Simulation summary

## MoCrSiGe in P2_1, No. 4
MACE-MPA-0 (machine-learned potential) results
B0: 176 GPa

## Ni2GeSi in Pmm2, (110) surface, 9.1 Å film
GGA-PBE results
average nearest-neighbour interatomic distance: 2.347 Å
height difference between the highest and lowest nuclei in the film: 7.253 Å
separation of the closest pair of atoms: 2.290 Å

## Ge4S2SeTe in Pm, No. 6, free-standing 2D crystal, 2-layer stack
rev-vdW-DF2 results
cleavage energy Ecl: 0.56 J m-2

## barium titanium ruthenium oxide (Ba2TiRuO6) in P4/mmm, No. 123, Nb_Ti, sublattice concentration 1/4
r²SCAN results
remark: doubtful: it includes the strain energy of another functional's geometry
ΔE_sub: 0.27 eV

## LiGeTaO5 in C2/c, In substituting for Ge, 1 in 4
GGA-PBEsol results
net spin magnetic moment per cell: 1 μ_B
highest spin moment of any atom: 0.132 μ_B

## tantalum lead sulfide (TaPbS2) in P6_3/mmc, No. 194, (11-20) face, 4.9 Å thick film
GGA-PBE results
work function Φ: 4.24 eV

## pyrite-type RhTe2, Rh_Te^{0}, tellurium-rich, 24 atoms/cell
GGA-PBEsol results
formation enthalpy: 3.44 eV

## tantalum niobium selenide (Ta3NbSe8) in P-6m2, No. 187, Nb_Ta^{0} (site 1 of 2), 36-atom cell, μi = μi(pure element)
PBE+D3(BJ) results
formation enthalpy: -0.13 eV